First-principles data

Formula; Symmetry; System; Functional; Remark; Isotropic ²⁰⁹Bi hyperfine coupling a [MHz]; b for ²⁰⁹Bi (A∥ = a + 2b) [MHz]
diamond cubic Si; Fd-3m; Au on Si's site next to Bi on Si's site, charge -1, spin 1/2, about C1 symmetry, nucleus: Bi with 3 Si at 2.62 Å and 1 Au at 2.78 Å, part of the defect, 3.81 Å from the atom with the most spin; HSE06; the isotropic part lacks core polarization; -162; -1.55